DFT results

Formula; Space group; System; Method; Remark; Result
amorphous In-Ga-Zn-O (In:Ga:Zn = 1:2:1); -; "Ga atom (bonded to 4 O; 2.89 Å from the defect) at an O vacancy holding one H (charge +1; as H on metal; the missing O was bonded to 1 In and 2 Ga; nearest metals Ga at 1.7 Å, In at 2.7 Å, Ga at 2.9 Å, Ga at 3.0 Å and Zn at 3.1 Å)"; LAK on r2SCAN geometries; "such values missed their lab check; a learned potential made the glass"; ⁷¹Ga C_Q 35.9 MHz
interstitial Ir atom in Si-rich hydrogenated amorphous silicon nitride (a-SiN:H) containing 13 at.% H; -; mean over cells' lowest sites; r2SCAN+rVV10 on r2SCAN geometries; "not checked against measurements; the glass is a bond-switching model; a charge between them is left out, as it didn't stay on the guest; inside a band"; (1+/3+) level relative to the valence band maximum -0.11 eV
amorphous InGaO_x (In/Ga = 1/5); -; "O atom (neighbours Ga at 1.95 Å (which has 3 O), Ga at 2.00 Å (5 O), In at 2.10 Å (3 O), In at 2.58 Å (5 O); 2.59 Å from the defect) at an O vacancy holding one H (charge -1; as H on metal; the missing O was bonded to 1 In and 2 Ga; nearest metals In at 1.8 Å, Ga at 2.0 Å, Ga at 2.2 Å, Ga at 3.3 Å and Ga at 3.5 Å)"; LAK ΔSCF on r2SCAN geometries; "not checked against measurements; a learned potential made the glass; metals trap two of the electrons, and in HSE06 such forms are almost never as stable as charge +1; without the cell's charged background, about 0.2 eV higher per unit of positive charge"; XPS chemical shift ΔE_b of the O 1s level relative to its mean in the defect-free film -0.21 eV
cubic yttrium(III) oxide; No. 206; Sc_Y center, on the Y site with 6 O neighbours at a mean 2.28 Å, net spin 0 μB at charge 0 and 1 μB at charge -1; DFT (r2SCAN); such energies were too low in their lab check; vertical defect-to-conduction-band transition energy, initial charge -1 1.32 eV